Calculated properties

[PBE (216 sites)] VV⁰ in 3C-SiC with back Sn at (−1, −1, +0.5)% strain: zero-field splitting D = 1048 MHz, contact coupling a of ¹³C at C1 = 87.5 MHz, dipolar coupling b of ¹³C at C1 = 18.8 MHz